Relaxed structures from a DFT study of these cases:
- a 2-atom Co cluster on bare CoSi2(111), ending in a Si-Co-Si trilayer
- a single Co adatom on bare CoSi2(111), ending in a Si-Co-Si trilayer
- a 3-atom Co cluster on bare CoSi2(111), ending in a Si-Co-Si trilayer
- a 4-atom Co cluster on bare CoSi2(111), ending in a Si-Co-Si trilayer
- a 5-atom Co cluster on bare CoSi2(111), ending in a Si-Co-Si trilayer
- a 6-atom Co cluster on bare CoSi2(111), ending in a Si-Co-Si trilayer

They can include metastable forms and reference structures, such as a clean host or a free molecule. Learned potentials proposed many of the starting structures, and made any amorphous part.

A slab (Co33Si54, net moment 10.3 μB), relaxed in r2SCAN+rVV10 with the first 27 atoms held:
87
Lattice="11.2586 0 0 -5.6293 9.7502 0 0 0 26.1" pbc="T T F"
Si 0 0 2
Si 3.753 0 2
Si 7.506 0 2
Si -1.876 3.25 2
Si 1.876 3.25 2
Si 5.629 3.25 2
Si -3.753 6.5 2
Si 0 6.5 2
Si 3.753 6.5 2
Co 0 2.167 2.766
Co 3.753 2.167 2.766
Co 7.506 2.167 2.766
Co -1.876 5.417 2.766
Co 1.876 5.417 2.766
Co 5.629 5.417 2.766
Co -3.753 8.667 2.766
Co 0 8.667 2.766
Co 3.753 8.667 2.766
Si 1.876 1.083 3.532
Si 5.629 1.083 3.532
Si 9.382 1.083 3.532
Si 0 4.333 3.532
Si 3.753 4.333 3.532
Si 7.506 4.333 3.532
Si -1.876 7.584 3.532
Si 1.876 7.584 3.532
Si 5.629 7.584 3.532
Si -0.008 2.172 5.048
Si 3.749 2.156 5.036
Si 7.502 2.154 5.034
Si -1.878 5.421 5.035
Si 1.871 5.416 5.029
Si 5.626 5.418 5.025
Si -3.749 8.679 5.037
Si -0.011 8.682 5.035
Si 3.742 8.679 5.027
Co 3.751 4.327 5.84
Co 7.495 4.324 5.825
Co 1.862 7.593 5.829
Co 5.619 7.599 5.827
Co 1.872 1.087 5.865
Co 5.625 1.089 5.882
Co 9.37 1.078 5.869
Co -0.001 4.352 5.866
Co -1.876 7.591 5.861
Si -1.87 3.251 6.636
Si -3.755 6.508 6.599
Si 3.743 6.501 6.604
Si -0.005 0.018 6.655
Si 3.744 0.004 6.663
Si 7.493 0.014 6.672
Si 1.858 3.248 6.657
Si 5.621 3.239 6.664
Si -0.019 6.51 6.662
Si 3.763 4.339 8.046
Si 7.496 4.328 8.022
Si 1.894 7.581 8.021
Si 5.597 7.568 8.03
Si -1.893 7.576 8.146
Si 1.861 1.096 8.158
Si 5.637 1.109 8.178
Si 9.372 1.098 8.157
Si -0.009 4.351 8.152
Co 3.736 6.492 8.934
Co 7.461 6.477 8.907
Co 3.743 0.004 8.978
Co -1.888 3.279 8.961
Co 1.865 3.268 8.987
Co 5.631 3.288 9.047
Co 0.01 6.529 9.011
Co 1.88 9.738 9.023
Co 5.617 9.743 8.991
Si -0.017 2.177 9.52
Si 3.733 2.114 9.66
Si 7.517 2.112 9.655
Si -1.809 5.467 9.681
Si -3.698 8.72 9.705
Si -0.086 8.725 9.7
Si 1.737 5.361 9.846
Si 3.756 8.79 9.846
Si 5.608 5.395 9.947
Co 3.687 4.334 10.315
Co 7.584 4.319 10.291
Co 1.837 7.62 10.266
Co 5.659 7.609 10.286
Co -3.648 6.56 11.214
Co 3.712 6.542 11.29

A slab (Co33Si54, net moment 10.1 μB), relaxed in r2SCAN+rVV10 with the first 27 atoms held:
87
Lattice="11.2586 0 0 -5.6293 9.7502 0 0 0 26.1" pbc="T T F"
Si 0 0 2
Si 3.753 0 2
Si 7.506 0 2
Si -1.876 3.25 2
Si 1.876 3.25 2
Si 5.629 3.25 2
Si -3.753 6.5 2
Si 0 6.5 2
Si 3.753 6.5 2
Co 0 2.167 2.766
Co 3.753 2.167 2.766
Co 7.506 2.167 2.766
Co -1.876 5.417 2.766
Co 1.876 5.417 2.766
Co 5.629 5.417 2.766
Co -3.753 8.667 2.766
Co 0 8.667 2.766
Co 3.753 8.667 2.766
Si 1.876 1.083 3.532
Si 5.629 1.083 3.532
Si 9.382 1.083 3.532
Si 0 4.333 3.532
Si 3.753 4.333 3.532
Si 7.506 4.333 3.532
Si -1.876 7.584 3.532
Si 1.876 7.584 3.532
Si 5.629 7.584 3.532
Si 0.007 2.153 5.024
Si 3.739 2.174 5.026
Si 7.509 2.169 5.029
Si -1.88 5.415 5.022
Si 1.881 5.403 5.021
Si 5.63 5.412 5.041
Si -3.765 8.675 5.027
Si -0.001 8.665 5.02
Si 3.767 8.67 5.029
Co 5.615 1.085 5.831
Co 0 4.319 5.834
Co -1.887 7.592 5.846
Co 1.888 7.572 5.833
Co 1.877 1.083 5.887
Co 9.389 1.088 5.867
Co 3.743 4.331 5.877
Co 7.521 4.33 5.877
Co 5.631 7.585 5.874
Si 7.513 0.002 6.614
Si -0.004 6.499 6.615
Si 3.737 0.008 6.678
Si 11.256 -0.001 6.688
Si 1.883 3.241 6.689
Si 9.382 3.238 6.684
Si 5.634 3.264 6.656
Si 3.767 6.496 6.675
Si 7.496 6.495 6.68
Si 5.619 1.085 8.03
Si 0.011 4.355 8.027
Si 1.845 7.57 8.04
Si -1.861 7.601 8.053
Si 1.898 1.085 8.183
Si 9.37 1.083 8.153
Si 3.762 4.324 8.165
Si 7.518 4.326 8.165
Si 5.636 7.571 8.167
Co -0.02 6.49 8.931
Co 1.839 9.735 8.918
Co 5.648 3.234 8.98
Co -1.846 3.257 9.038
Co 1.866 3.269 9.042
Co -3.736 6.491 9.015
Co 3.744 6.502 9.008
Co 5.623 9.748 9.001
Co -1.849 9.743 9.061
Si 5.631 5.406 9.542
Si 0.01 2.067 9.726
Si 3.707 2.213 9.68
Si 7.583 2.208 9.7
Si -3.818 8.701 9.694
Si 3.823 8.7 9.727
Si -2.007 5.325 9.9
Si 1.991 5.37 9.87
Si -0.026 8.661 9.919
Co 5.654 1.161 10.3
Co 0.016 4.288 10.281
Co -1.93 7.552 10.326
Co 1.91 7.607 10.297
Co 7.609 0.065 11.228
Co 0.009 6.446 11.293

A slab (Co33Si54, net moment 10.2 μB), relaxed in r2SCAN+rVV10 with the first 27 atoms held:
87
Lattice="11.2586 0 0 -5.6293 9.7502 0 0 0 26.1" pbc="T T F"
Si 0 0 2
Si 3.753 0 2
Si 7.506 0 2
Si -1.876 3.25 2
Si 1.876 3.25 2
Si 5.629 3.25 2
Si -3.753 6.5 2
Si 0 6.5 2
Si 3.753 6.5 2
Co 0 2.167 2.766
Co 3.753 2.167 2.766
Co 7.506 2.167 2.766
Co -1.876 5.417 2.766
Co 1.876 5.417 2.766
Co 5.629 5.417 2.766
Co -3.753 8.667 2.766
Co 0 8.667 2.766
Co 3.753 8.667 2.766
Si 1.876 1.083 3.532
Si 5.629 1.083 3.532
Si 9.382 1.083 3.532
Si 0 4.333 3.532
Si 3.753 4.333 3.532
Si 7.506 4.333 3.532
Si -1.876 7.584 3.532
Si 1.876 7.584 3.532
Si 5.629 7.584 3.532
Si 0.002 2.163 5.018
Si 3.747 2.17 5.04
Si 7.503 2.16 5.03
Si -1.875 5.423 5.024
Si 1.884 5.427 5.015
Si 5.612 5.434 5.03
Si 3.755 8.647 5.029
Si -3.75 8.668 5.032
Si 0.004 8.658 5.037
Co 9.382 1.066 5.842
Co 0.015 4.343 5.824
Co 7.488 4.343 5.838
Co 1.861 1.084 5.867
Co 5.637 1.08 5.851
Co 3.741 4.349 5.861
Co -1.877 7.572 5.865
Co 1.879 7.57 5.875
Co 5.637 7.588 5.883
Si -1.874 3.246 6.596
Si 5.605 3.247 6.638
Si -1.882 9.748 6.643
Si 1.891 3.244 6.668
Si -3.753 6.517 6.68
Si -0.001 6.514 6.683
Si 3.764 6.508 6.694
Si -5.622 9.739 6.691
Si 1.873 9.733 6.669
Si -0.029 4.311 8.007
Si 7.562 4.331 8.047
Si 5.622 1.074 8.128
Si 9.413 1.114 8.059
Si 3.738 4.339 8.147
Si 1.863 1.091 8.159
Si -1.871 7.576 8.16
Si 1.867 7.571 8.163
Si 5.656 7.593 8.182
Co 3.753 0.001 8.936
Co -1.866 3.256 8.913
Co 5.615 3.265 8.933
Co 11.237 0.022 9.036
Co 1.863 3.26 9.005
Co -3.713 6.476 9.016
Co -0.016 6.48 9.039
Co 3.776 6.522 9.017
Co 1.892 9.729 8.986
Si 3.748 2.159 9.53
Si -0.01 8.675 9.548
Si 7.404 2.118 9.618
Si -3.743 8.681 9.576
Si 5.562 5.446 9.721
Si 2.014 5.487 9.756
Si 3.753 8.607 9.755
Si 0.071 2.11 9.874
Si -1.899 5.468 9.987
Co 0.128 4.404 10.212
Co 7.403 4.3 10.326
Co 9.287 1.078 10.387
Co -1.586 3.329 11.288
Co 7.703 2.444 11.895
Co 8.322 4.866 12.285

A slab (Co33Si54, net moment 10.2 μB), relaxed in r2SCAN+rVV10 with the first 27 atoms held:
87
Lattice="11.2586 0 0 -5.6293 9.7502 0 0 0 26.1" pbc="T T F"
Si 0 0 2
Si 3.753 0 2
Si 7.506 0 2
Si -1.876 3.25 2
Si 1.876 3.25 2
Si 5.629 3.25 2
Si -3.753 6.5 2
Si 0 6.5 2
Si 3.753 6.5 2
Co 0 2.167 2.766
Co 3.753 2.167 2.766
Co 7.506 2.167 2.766
Co -1.876 5.417 2.766
Co 1.876 5.417 2.766
Co 5.629 5.417 2.766
Co -3.753 8.667 2.766
Co 0 8.667 2.766
Co 3.753 8.667 2.766
Si 1.876 1.083 3.532
Si 5.629 1.083 3.532
Si 9.382 1.083 3.532
Si 0 4.333 3.532
Si 3.753 4.333 3.532
Si 7.506 4.333 3.532
Si -1.876 7.584 3.532
Si 1.876 7.584 3.532
Si 5.629 7.584 3.532
Si -0.001 2.164 5.032
Si 3.747 2.163 5.025
Si 7.511 2.167 5.019
Si -1.858 5.425 5.029
Si 1.852 5.424 5.031
Si 5.633 5.424 5.03
Si -3.744 8.668 5.037
Si -0.005 8.656 5.015
Si 3.747 8.671 5.04
Co 5.628 1.066 5.822
Co 3.735 4.345 5.837
Co 7.521 4.343 5.841
Co 1.885 1.09 5.866
Co 9.373 1.096 5.868
Co -0.001 4.324 5.882
Co -1.863 7.588 5.874
Co 1.856 7.586 5.861
Co 5.635 7.579 5.851
Si -0.001 0.007 6.645
Si 5.633 3.252 6.593
Si 3.742 6.523 6.636
Si -1.864 3.249 6.688
Si 1.862 3.241 6.678
Si -3.741 6.513 6.666
Si -0.002 6.486 6.691
Si -1.89 9.744 6.679
Si 1.888 9.741 6.665
Si 5.633 1.122 8.003
Si 3.781 4.286 8.045
Si 7.494 4.291 8.057
Si 1.864 7.594 8.146
Si 5.632 7.595 8.128
Si 1.886 1.083 8.159
Si 9.367 1.091 8.16
Si 0.004 4.305 8.181
Si -1.872 7.597 8.163
Co 11.257 -0.001 8.939
Co 5.629 3.239 8.912
Co 3.73 6.505 8.932
Co 3.763 0.024 9.034
Co 7.488 0.006 9.003
Co 1.916 3.229 9.014
Co 9.351 3.258 9.034
Co -3.728 6.497 8.984
Co -0.007 6.468 9.014
Si -3.765 8.673 9.545
Si 3.756 8.676 9.528
Si -0.007 2.151 9.575
Si 5.619 5.531 9.614
Si -1.827 5.446 9.748
Si 1.817 5.458 9.72
Si 0.006 8.511 9.749
Si 7.59 2.133 9.871
Si 3.693 2.161 9.982
Co 5.631 0.935 10.207
Co 3.733 4.439 10.327
Co 7.461 4.418 10.386
Co 5.703 2.956 11.285
Co 5.493 5.106 11.894
Co 3.703 3.368 12.291

A slab (Co33Si54, net moment 7.3 μB), relaxed in RPBE with the first 27 atoms held:
87
Lattice="11.2586 0 0 -5.6293 9.7502 0 0 0 26.1" pbc="T T F"
Si 0 0 2
Si 3.753 0 2
Si 7.506 0 2
Si -1.876 3.25 2
Si 1.876 3.25 2
Si 5.629 3.25 2
Si -3.753 6.5 2
Si 0 6.5 2
Si 3.753 6.5 2
Co 0 2.167 2.766
Co 3.753 2.167 2.766
Co 7.506 2.167 2.766
Co -1.876 5.417 2.766
Co 1.876 5.417 2.766
Co 5.629 5.417 2.766
Co -3.753 8.667 2.766
Co 0 8.667 2.766
Co 3.753 8.667 2.766
Si 1.876 1.083 3.532
Si 5.629 1.083 3.532
Si 9.382 1.083 3.532
Si 0 4.333 3.532
Si 3.753 4.333 3.532
Si 7.506 4.333 3.532
Si -1.876 7.584 3.532
Si 1.876 7.584 3.532
Si 5.629 7.584 3.532
Si 0.007 2.153 5.066
Si 3.732 2.179 5.059
Si 7.51 2.167 5.06
Si -1.876 5.417 5.055
Si 1.882 5.399 5.052
Si 5.632 5.415 5.069
Si -3.771 8.677 5.06
Si 0.001 8.666 5.058
Si 3.77 8.672 5.06
Co 5.609 1.092 5.894
Co 9.385 1.084 5.938
Co 0.002 4.326 5.918
Co 3.743 4.337 5.941
Co 7.525 4.33 5.924
Co -1.893 7.594 5.914
Co 1.897 7.567 5.892
Co 5.629 7.587 5.944
Co 1.88 1.081 5.968
Si -0.003 6.512 6.712
Si 1.872 9.747 6.713
Si -0.002 0.002 6.801
Si 3.744 0.001 6.792
Si 1.884 3.241 6.802
Si 9.385 3.237 6.79
Si 5.637 3.271 6.761
Si 3.765 6.5 6.792
Si 7.494 6.491 6.783
Si 5.614 1.103 8.153
Si 7.516 4.327 8.247
Si 0.014 4.402 8.171
Si -1.866 7.581 8.183
Si 1.851 7.569 8.16
Si 1.928 1.064 8.314
Si 9.333 1.061 8.27
Si 3.769 4.34 8.271
Si 5.632 7.564 8.282
Co 1.768 9.699 9.047
Co 5.661 3.258 9.113
Co -0.006 6.566 9.084
Co -1.872 3.245 9.158
Co 1.9 3.255 9.171
Co -3.736 6.469 9.151
Co 3.728 6.517 9.177
Co -1.789 9.705 9.205
Co 5.622 9.748 9.153
Si 5.62 5.416 9.737
Si 0.015 2.082 9.906
Si 3.73 2.208 9.863
Si 7.6 2.19 9.935
Si -3.809 8.688 9.88
Si 3.795 8.751 9.96
Si -2 5.313 10.15
Si 1.982 5.347 10.124
Co 0 4.298 10.43
Co 5.667 1.181 10.474
Co -1.936 7.529 10.512
Co 1.902 7.599 10.514
Si -0.053 8.723 10.679
Co 7.677 0.165 11.385
Co -0.009 6.414 11.456

A slab (Co33Si54, net moment 8.5 μB), relaxed in RPBE with the first 27 atoms held:
87
Lattice="11.2586 0 0 -5.6293 9.7502 0 0 0 26.1" pbc="T T F"
Si 0 0 2
Si 3.753 0 2
Si 7.506 0 2
Si -1.876 3.25 2
Si 1.876 3.25 2
Si 5.629 3.25 2
Si -3.753 6.5 2
Si 0 6.5 2
Si 3.753 6.5 2
Co 0 2.167 2.766
Co 3.753 2.167 2.766
Co 7.506 2.167 2.766
Co -1.876 5.417 2.766
Co 1.876 5.417 2.766
Co 5.629 5.417 2.766
Co -3.753 8.667 2.766
Co 0 8.667 2.766
Co 3.753 8.667 2.766
Si 1.876 1.083 3.532
Si 5.629 1.083 3.532
Si 9.382 1.083 3.532
Si 0 4.333 3.532
Si 3.753 4.333 3.532
Si 7.506 4.333 3.532
Si -1.876 7.584 3.532
Si 1.876 7.584 3.532
Si 5.629 7.584 3.532
Si -0.003 8.656 5.045
Si -0.001 2.166 5.061
Si 3.747 2.161 5.057
Si 7.508 2.166 5.054
Si -1.856 5.426 5.064
Si 1.856 5.425 5.062
Si 5.633 5.419 5.064
Si -3.748 8.666 5.066
Si 3.749 8.668 5.07
Co 1.881 1.088 5.927
Co 5.628 1.065 5.902
Co 9.373 1.096 5.929
Co 3.735 4.341 5.907
Co 7.524 4.341 5.918
Co -1.863 7.59 5.945
Co 1.857 7.586 5.934
Co 5.633 7.573 5.923
Co 0.003 4.325 5.957
Si 5.629 3.25 6.704
Si 11.254 0.003 6.754
Si -1.862 3.247 6.799
Si 1.87 3.242 6.792
Si -3.739 6.516 6.78
Si -0.003 6.486 6.804
Si 3.739 6.516 6.757
Si -1.892 9.748 6.788
Si 1.889 9.743 6.778
Si 5.624 1.111 8.144
Si 3.788 4.298 8.178
Si 7.484 4.302 8.183
Si 5.63 7.582 8.247
Si 1.877 1.083 8.257
Si 9.371 1.09 8.262
Si 0.011 4.304 8.303
Si -1.873 7.616 8.28
Si 1.864 7.603 8.266
Co 5.625 3.239 9.063
Co -3.717 6.505 9.139
Co 3.718 6.485 9.1
Co 5.623 9.746 9.09
Co 3.747 0.044 9.183
Co 7.499 0.021 9.154
Co 1.937 3.227 9.176
Co 9.357 3.246 9.186
Co -0.008 6.482 9.169
Si -3.77 8.681 9.748
Si 3.757 8.667 9.729
Si 0.005 2.149 9.758
Si 5.619 5.499 9.803
Si 1.801 5.451 9.939
Si -0.001 8.553 9.935
Si -1.808 5.446 9.962
Si 7.6 2.126 10.144
Si 3.678 2.15 10.227
Co 5.637 1.003 10.418
Co 7.498 4.386 10.522
Co 3.711 4.41 10.606
Co 5.652 3.063 11.544
Co 5.715 5.289 12.093
Co 4.001 3.98 12.84
